Calculated properties

Calculations on a perovskite SrTiO$_{3}$ supercell of 8 formula units with 1 Ti replaced by Sc and 1 H added interstitially (stress-free P1 cell, most stable ordering found, pseudocubic frame with a ≤ b ≤ c) with LDA (remark: not checked against measurements; omits the quantum motion that keeps real SrTiO3 non-polar; includes local shifts around the defects) yield an average Ti polar off-centering along a of 0.021 Å, an average b-axis polar displacement of titanium atoms of 0.017 Å and a mean polar displacement Δ_Ti along c of 0.057 Å. Calculations on interstitial O$_{2}$ in amorphous In-Zn-O (In:Zn = 2:1) (adjacent to a void, where the charge 0 state is a triplet O$_{2}$ molecule with no metal bound to either O) with HISS (remark: a learned potential made the glass; not checked against measurements, and a related check on crystals missed; one site in one model) yield a correlation energy U of 0.79 eV. Calculations on an O atom (neighbours Ga at 1.83 Å (which has 4 O), Ga at 1.97 Å (5 O), Zn at 2.00 Å (3 O); 3.5 Å from the defect) at an O vacancy holding one H (charge 0; as H on metal; the missing O was bonded to 3 Ga; nearest metals Ga at 1.8 Å, Ga at 1.9 Å, Ga at 2.8 Å, Ga at 2.9 Å and Zn at 3.4 Å) in amorphous gallium zinc oxide with an atomic Ga:Zn ratio of 5:1 with LAK on r2SCAN geometries (remark: a learned potential made the glass; the structure isn't a minimum in HSE06; this form is never the stable one in HSE06) yield a s-like net spin within the atom's PAW radius of 0.003 electrons and a spin-up minus spin-down p occupancy of the atom's PAW sphere of 0.030 electrons. With PBEsol ΔSCF on HSE06 geometries, we obtain for a Zn atom (bonded to 3 O at 1.91 to 2.01 Å and 1 N at 2.07 Å; bonded to the added N; 1.4 Å into the amorphous In3GaZn2O8 from the interface) at N on O's site with added H (charge 0; 2.4 Å into the amorphous In3GaZn2O8 from the interface) in a stack of bilayer of a-HfO$_{2}$ on top of a-In$_{3}$GaZn$_{2}$O$_{8}$ (remark: atoms' shifts narrowly missed their lab check; one small model of the interface; a lower structure may be missing) a Zn 2p core-level shift (CLS) referenced to the same atom in the defect-free cell of 0.15 eV, an initial-state component of the Zn 2p CLS vs. the same atom in the defect-free cell of 0.33 eV and a final-state contribution to the Zn 2p core-level shift relative to the same atom without the defect of -0.18 eV. With r2SCAN, we obtain for a Cu-for-Hf substitution in zircon-type hafnium silicate (ground-state configuration in each charge state) (remark: not checked against measurements) a (3-/2-) CTL above the VBM of 4.42 eV, a pressure coefficient of ε(-2/-3) − E$_{V}$ of 53 meV/GPa and a d(E$_{C}$ − E$_{T}$)/dp, -2/-3 level of -28 meV/GPa. Calculations on a Ga atom (bonded to 4 O at 1.82 to 1.90 Å) (the higher in coupling of 2 such) in non-crystalline In–Ga–Zn oxide with [In]:[Ga]:[Zn] = 2:2:1 (sample 4, generated by quenching, no defect introduced) with r2SCAN (remark: such values missed their lab check; a learned potential made the glass) yield a ⁷¹Ga C_Q of 16.5 MHz and a quadrupole asymmetry parameter η of 0.26. With HISS, we obtain for Pt at an interstitial site in α-quartz silica (P3$_{2}$21) (total magnetic moment 1 μB for q = +1 and 0 μB for q = 0) a mass-weighted atomic displacement between the relaxed +1 and 0 charge states of 8.77 amu^½ Å and a maximum atomic displacement between charge states +1 and 0 of 0.41 Å. Calculations on Si-substituted HfO$_{2}$ with the tetragonal P42/nmc structure and an Si cation fraction of 6.25% (film constrained in plane to the (111) net of the polar phase, biaxially strained by -3%, own lowest-energy orientation, alloy modeled by one Hf$_{30}$Si$_{2}$O$_{64}$ SQS) with LDA (remark: the same calculation in r2SCAN+rVV10 missed its lab check; the monoclinic phase is strongly distorted; the tetragonal cell is distorted, and is tetragonal only on average) yield an energy difference ΔE w.r.t. the monoclinic (m) film of -46.5 meV per formula unit. Calculations on ClF$_{3}$ adsorbed on F-terminated Si(100)-(2×1) with one F per dimer atom (coverage 0.85 × 10¹⁴ cm⁻², molecular state) with r2SCAN+rVV10 (remark: at best metastable, as a reacted form is lower in r2SCAN+rVV10) yield a shortest non-bonded adsorbate Cl to surface F distance of 2.58 Å and a largest-magnitude change in Cl-F bond length on adsorption (signed) of 0.091 Å. Calculations on an O atom (bonded to 2 Si at 1.64 to 1.66 Å with an angle of 134°; 2.7 Å from the defect's centre; 3.1 Å into the amorphous SiO2 from the interface) at an O vacancy (charge 0; 5.3 Å into the amorphous SiO2 from the interface) in a stack of SiO$_{2}$/Si(001) stack with HSE06 ΔSCF (remark: atoms' shifts narrowly missed their lab check; one small model of the interface) yield an O 1s core-level shift (CLS) referenced to the same atom in the defect-free cell of -0.33 eV. With PBEsol with a finer k-mesh on r2SCAN+rVV10 geometries, we obtain for an orthorhombic (Pca2_1) ZrO$_{2}$(001) ferroelectric capacitor with Ta-terminated TaC(111) electrodes at zero bias (abrupt monodomain MFM stack, ferroelectric of 8 cation layers, rs-TaC strained to its lattice, P with respect to cubic fluorite) (remark: the same calculation in r2SCAN+rVV10 missed its lab check; includes any change in the interface's bonding) a change in the interfacial barrier E$_{C}$ − E$_{F}$ on ferroelectric switching (P away from minus toward the electrode) of -0.52 eV. With HSE06-D3(BJ)//r2SCAN+rVV10, we obtain for the reaction Mg(C5H5)2(g) → MgC5H5* + C5H5* (dissociative adsorption; MgC5H5 goes to the N atom and C5H5 to the Ga atom) at two bonded surface atoms (bare Ga and bare N) on clean GaN (10-10) facet (1.32 nm² surface cell) (remark: not checked against measurements) an energy of reaction from isolated reactants to product, at the best site identified of -1.44 eV. With r2SCAN+rVV10, we obtain for a (-201)-oriented freestanding β-Ga$_{2}$O$_{3}$ (C2/m) film 6 cation layers thick (indexed on a 12.2 × 3.0 × 5.8 Å cell, 2×1 cell, with 2 × (O replaced by 2 F) on each face per 45 Å² cell) (remark: not checked against measurements) an in-plane surface stress τ in the direction of the 6.08 Å cell vector (positive in tension) of 3.80 N/m, a surface stress f$_{⊥}$ (perpendicular to the 6.08 Å cell edge, positive for tension) of 0.79 N/m and an unsigned shear surface stress along the cell's 6.08 Å side of 0.01 N/m. Calculations on O$_{3}$/α-Al$_{2}$O$_{3}$(0001) (clean surface) (coverage 0.73 × 10¹⁴ cm⁻², molecular state) with RPBE-D3//r2SCAN+rVV10 yield a ΔE$_{ads}$ (negative means binding) of -0.96 eV. With PW6B95-D3(BJ)//ωB97X-D3(BJ), we obtain for the reactant complex of the gas-phase ligand exchange TiCpCl3 + AlH3 → TiHCpCl2 + AlH2Cl (singlet state) (remark: not checked against measurements) a relative enthalpy at 298 K (vs. separated reactants) of -53.3 kJ mol⁻¹. Calculations on single Pt atom on freestanding 1H-phase WSe$_{2}$ monolayer with two Se vacancies on opposite faces at nearest sites with r2SCAN+rVV10 (remark: not checked against measurements; the saddle is unconfirmed; assumes that the spin changes freely; leaving the opening costs more) yield a permeation barrier across the sheet, referenced to the landing site of 1.97 eV. Calculations on a vacancy of Si next to interstitial H in 3C-SiC (F-43m) (3C polytype, charge -1, spin 1, about C3v symmetry, nucleus: Si with 4 C at 1.88 to 1.89 Å, 4.65 Å from the atom with the most spin, mean of 6 alike) with r2SCAN on HSE06 geometries (remark: the isotropic part lacks core polarization) yield a ²⁹Si a$_{iso}$ of -1.76 MHz and an anisotropic ²⁹Si hyperfine constant b (A∥ = a + 2b) of -0.46 MHz. With HSE06, we obtain for silicon atom replacing hafnium in a free-standing 1T-HfS$_{2}$ monolayer (remark: such values missed their lab check) a (0/2+) CTL above the VBM of 0.24 eV, a (0/2+) CTL below the CBM of 1.94 eV and an ε(+2/0) vs. vacuum of -6.82 eV. Calculations on the reaction CoCp2 → C10H9Co* + H* (by C-H scission; CoCp2 = bis(cyclopentadienyl)cobalt) on bare Co(0001) (0.84 nm² cell) with r2SCAN+rVV10 yield a C–H separation at the saddle point for the bond that breaks of 1.46 Å and a lower limit on the imaginary-mode wavenumber at the TS of 853 1/cm. Calculations on the reactant complex (RC) of the silylation MoBr$_{4}$(g) + SiH$_{4}$(g) → Mo(SiH$_{3}$)Br$_{3}$(g) + HBr(g) (triplet state) with ωB97M-V//ωB97X-D3(BJ) (remark: not checked against measurements) yield a relative enthalpy at 298 K (vs. separated reactants) of -5.7 kJ mol⁻¹. Calculations on surface-bound CH$_{3}$ on the (321) facet of molybdenum (surface cell area 1.11 nm²) with rev-vdW-DF2 yield a work function for an areal density of 0.9 adsorbates per nm² of 4.29 eV, a mean Bader charge per adsorbate at 0.9 per nm² of -0.46 e, a work function for an areal density of 3.6 adsorbates per nm² of 3.91 eV, a mean Bader charge per adsorbate at 3.6 per nm² of -0.51 e, a work function for an areal density of 5.4 adsorbates per nm² of 3.72 eV and a mean Bader charge per adsorbate at 5.4 per nm² of -0.50 e. Calculations on a Ga atom (bonded to 4 O at 1.82 to 1.89 Å) in amorphous indium gallium oxide with an atomic In:Ga ratio of 3:1 (sample 2, generated by quenching, no defect introduced) with HSE06 on r2SCAN geometries (remark: such values missed their lab check; a learned potential made the glass) yield a ⁷¹Ga C_Q of 15.9 MHz. With RPBE//rev-vdW-DF2, we obtain for I/CoSi(100) (Co/Si termination, O precoverage 7.7 nm⁻²) (surface cell area 1.17 nm²) (remark: the same calculation in rev-vdW-DF2 missed its lab check on clean surfaces; the surface itself rearranges; the layer rearranges into a lower form than its reference; the layer has a lower arrangement that the search missed) a binding energy to the surface (negative if bound) of -1.88 eV and a change in adsorbate binding energy from the clean surface (positive = weakened, negative = strengthened) of 0.31 eV. With LDA, we obtain for GaN (wurtzite), Sc content 25% of all cation sites, adjacent basal planes filled in turn by Sc (no external stress, supercell composition Ga$_{36}$Sc$_{12}$N$_{48}$, one polar domain) (remark: not checked against measurements) a C11 of 315 GPa, a C12 of 126 GPa, a C13 of 113 GPa, a C33 of 324 GPa and a C44 of 50 GPa.